{"compound": "Zr2TaNbS4Se4", "system": "free-standing 2D crystal", "method": "rSCAN", "remark": "doubtful", "work function [eV]": 5.34}
{"compound": "VHfS2Se2", "system": "free-standing 2D crystal, biaxial in-plane strain ε = +1.5%", "method": "LDA", "work function [eV]": 5.87}